tetragonal BaMgPF (P4/nmm, no. 129) / DFT-r2SCAN / rms vibrational amplitude of barium along a single axis at T = 298 K 0.097 angstrom / rms vibrational amplitude of magnesium along a single axis at T = 298 K 0.092 angstrom / rms vibrational amplitude of phosphorus along a single axis at T = 298 K 0.090 angstrom / rms vibrational amplitude of fluorine along a single axis at T = 298 K 0.111 angstrom